Computed values

Task: estimate the r²SCAN result for the (110) surface of Fe3PtN [Pm-3m] (ending in half a plane of Fe over FePtN).
Answer: E_vac − EF 3.8 eV